Computed values

a-InGaZnO4, O atom (of a hydroxyl; neighbours Zn at 2.06 Å (which has 4 O), Zn at 2.07 Å (4 O), In at 2.24 Å (6 O); H at 0.969 Å; 0.97 Å from the defect) at interstitial H (charge -1; as a hydroxyl; nearest metals Zn at 2.6 Å, Zn at 2.7 Å, In at 2.7 Å, In at 2.9 Å and Zn at 3.4 Å) by LAK ΔSCF on r2SCAN geometries (remark: a learned potential made the glass; it may ionize in a larger cell; metals trap two of the electrons, and in HSE06 such forms are almost never as stable as charge +1; without the cell's charged background, about 0.2 eV higher per unit of positive charge) => core-level O 1s binding-energy shift (relative to its element's mean in the defect-free film) 2.02 eV